Computed values

We ran transition-state theory on r2SCAN+rVV10 on the etch step (*Si)3Si• + SF4(g) → (*Si)3SiF + SF3(g) (the dangling bond taking F from SF4) on Si(111) surface with each topmost Si atom bonded to one H atom (1.15 nm² cell) (remark: this method missed its lab check on barriers; semilocal DFT tends to lower or remove radicals' barriers) and found that its log₁₀[r(1 Torr, 25 °C)/s⁻¹] for reaction from the gas phase (r per free site) is 3.2, its log₁₀[r(1 Torr, 250 °C)/s⁻¹] for reaction from the gas phase (r per free site) is 2.6, its log₁₀[r(1 Torr, 600 °C)/s⁻¹] for reaction from the gas phase (r per free site) is 2.5, its log10 k (k in s⁻¹, reaction from the adsorbed state, 25 °C) is 5.3, its log10 k (k in s⁻¹, reaction from the adsorbed state, 250 °C) is 8.7 and its log10 k (k in s⁻¹, reaction from the adsorbed state, 600 °C) is 10.5.
When the etch step (*O)3Si(OH) + HF(g) → (*O)2SiF(OH) + *OH (HF breaking the Si-O back bond) on amorphous SiO2 with 1.4 free OH per nm² (at the Si that starts bonded to O at 1.62, O at 1.63, O at 1.65 and O at 1.66 Å, whose 1.66 Å bond breaks, 1.45 nm² cell) is calculated with transition-state theory on HSE06-D3(BJ)//r2SCAN+rVV10 (remark: r2SCAN+rVV10 missed its lab check on barriers; one patch of a glass that a learned potential made; one site of one small amorphous model; the surface is metastable, as it has a lower form), the log₁₀[r(1 Torr, 25 °C)/s⁻¹] for reaction from the gas phase (r per free site) is -4.5, the log₁₀[r(1 Torr, 250 °C)/s⁻¹] for reaction from the gas phase (r per free site) is -1.6, the log₁₀[r(1 Torr, 600 °C)/s⁻¹] for reaction from the gas phase (r per free site) is 0.1, the log10 k (k in s⁻¹, reaction from the adsorbed state, 25 °C) is -0.5, the log10 k (k in s⁻¹, reaction from the adsorbed state, 250 °C) is 4.8 and the log10 k (k in s⁻¹, reaction from the adsorbed state, 600 °C) is 7.6.
When the reaction Si2H6(g) + Cl* → SiH3* + SiH3Cl(g) (exchange with a surface group; the two bonds swap partners) at a surface Ge atom next to Ge on Si(001) surface with a 2×1 surface unit cell and Cl termination (2.36 nm² cell) is calculated with transition-state theory on rev-vdW-DF2//r2SCAN+rVV10 (remark: not checked against measurements), the log10 of the gas-surface reaction rate in s⁻¹ per free site at a reactant gas pressure of 1 Torr and 400 °C is -12.2, the log10 of the gas-surface reaction rate in s⁻¹ per free site at a reactant gas pressure of 1 Torr and 600 °C is -9.0, the log10 of the gas-surface reaction rate in s⁻¹ per free site at a reactant gas pressure of 1 Torr and 800 °C is -7.0, the log10 of the gas-surface reaction rate in s⁻¹ per free site at a reactant gas pressure of 1 Torr and 1000 °C is -5.5 and the log10 of the surface reaction rate constant in s⁻¹, starting from the adsorbed state, at 400 °C is -3.9.
When the reaction SiH2Cl2(g) → SiH2Cl* + Cl* (dissociative adsorption) at the two atoms of one dimer (bare Si and bare Si) on otherwise H-covered Si(001)-2×1, with one P atom just under the site (2.36 nm² cell) is calculated with transition-state theory on HSE06-D3(BJ)//r2SCAN+rVV10 (remark: r2SCAN+rVV10 missed its lab check on barriers; a lower path may exist; its electronic state is in doubt), the log10 of the gas-surface reaction rate in s⁻¹ per free site at a reactant gas pressure of 1 Torr and 400 °C is 2.7, the log10 of the gas-surface reaction rate in s⁻¹ per free site at a reactant gas pressure of 1 Torr and 600 °C is 2.5, the log10 of the gas-surface reaction rate in s⁻¹ per free site at a reactant gas pressure of 1 Torr and 800 °C is 2.4, the log10 of the gas-surface reaction rate in s⁻¹ per free site at a reactant gas pressure of 1 Torr and 1000 °C is 2.3, the log10 of the surface reaction rate constant in s⁻¹, starting from the adsorbed state, at 400 °C is 10.3 and the log10 of the surface reaction rate constant in s⁻¹, starting from the adsorbed state, at 600 °C is 10.6.
When the reaction SiCl4(g) → SiCl3* + Cl* (dissociative adsorption; SiCl3 goes to the C atom and Cl to the Si atom) at an atom of a step's edge and the lower terrace's nearest (bare C and bare Si) on H-precovered 4H-SiC(0001) surface with bilayer steps, bare only where the reaction needs open sites (2.62 nm² cell) is calculated with transition-state theory on RPBE//r2SCAN+rVV10 (remark: r2SCAN+rVV10 missed its lab check on barriers), the log10 of the gas-surface reaction rate in s⁻¹ per free site at a reactant gas pressure of 1 Torr and 1100 °C is -2.4, the log10 of the gas-surface reaction rate in s⁻¹ per free site at a reactant gas pressure of 1 Torr and 1350 °C is -1.7 and the log10 of the gas-surface reaction rate in s⁻¹ per free site at a reactant gas pressure of 1 Torr and 1600 °C is -1.2.
We ran transition-state theory on RPBE//r2SCAN+rVV10 on the reaction Si3H8(g) + H* → SiH3* + Si2H6(g) (exchange with a surface group; the molecule's Si atom gives one of its own H atoms to the leaving group, and takes the surface's) at a surface Ge atom on Ge(001) surface with a 2×1 surface unit cell and H termination (2.56 nm² cell) (remark: not checked against measurements; a higher saddle may lie on the way) and found that its log10 of the gas-surface reaction rate in s⁻¹ per free site at a reactant gas pressure of 1 Torr and 300 °C is -16.7, its log10 of the gas-surface reaction rate in s⁻¹ per free site at a reactant gas pressure of 1 Torr and 400 °C is -14.1 and its log10 of the gas-surface reaction rate in s⁻¹ per free site at a reactant gas pressure of 1 Torr and 500 °C is -12.1.
When the etch step (*N)2SiF2 + HCOOH(g) → (*N)SiF2(OCHO) + *NH (HCOOH breaking the Si-N back bond; once the site has reacted with 1 HF; the site also has a dative bond to *NH2) on β-Si3N4(0001) with 6.0 NH2 and 6.0 NH per nm² (1.50 nm² cell) is calculated with transition-state theory on HSE06-D3(BJ)//r2SCAN+rVV10 (remark: r2SCAN+rVV10 missed its lab check on barriers), the log₁₀[r(1 Torr, 250 °C)/s⁻¹] for reaction from the gas phase (r per free site) is -25.8, the log₁₀[r(1 Torr, 600 °C)/s⁻¹] for reaction from the gas phase (r per free site) is -15.6, the log10 k (k in s⁻¹, reaction from the adsorbed state, 25 °C) is -45.4, the log10 k (k in s⁻¹, reaction from the adsorbed state, 250 °C) is -21.1 and the log10 k (k in s⁻¹, reaction from the adsorbed state, 600 °C) is -8.3.
We ran transition-state theory on rev-vdW-DF2//r2SCAN+rVV10 on the etch step CH3Cl(g) → CH3 (on 1 O) + Cl (on 2 Zn) (CH3Cl breaking its C-Cl bond) on bare a-InGaZnO₄ (1.16 nm² cell) (remark: not checked against measurements; one patch of a glass that a learned potential made) and found that its log10 of the rate of passing over the activation barrier in s⁻¹ per available site, gas reactant at 1 Torr, 250 °C is 4.1, its log10 of the rate of passing over the activation barrier in s⁻¹ per available site, gas reactant at 1 Torr, 600 °C is 3.4, its log10 of the surface reaction rate constant in s⁻¹ at 25 °C, from the adsorbed state is 2.7, its log10 of the surface reaction rate constant in s⁻¹ at 250 °C, from the adsorbed state is 6.7 and its log10 of the surface reaction rate constant in s⁻¹ at 600 °C, from the adsorbed state is 8.9.